Calculated properties

1. ZnSiPBi (R3m), at 1 GPa: PBE lattice parameter a 4.030 Å, unit cell dimension c 21.03 Å, density ρ 5.614 g cm⁻³, average nearest-neighbor distance ⟨dNN⟩ 2.442 Å, distance from phosphorus to the closest atom in its first coordination shell 2.335 Å, d_max from P to its first coordination shell 2.421 Å